DFT results

When La2SSe2 (space group No. 187) ((10-10) biaxial strain, ε∥ = -1.5%, ε⊥ = 0) is calculated with DFT-PBE, the mean NN distance is 2.889 Å, the smallest first-neighbour distance of lanthanum is 2.656 Å and the maximum first-shell La–neighbour separation r_max is 3.133 Å.
When Hf3TiC4 (space group Cmmm) (+1.5% shear strain between [010] and [100]) is calculated with DFT-PBE, the mean NN distance is 2.272 Å, the smallest first-neighbour distance of hafnium is 2.288 Å and the maximum first-shell Hf–neighbour separation r_max is 2.323 Å.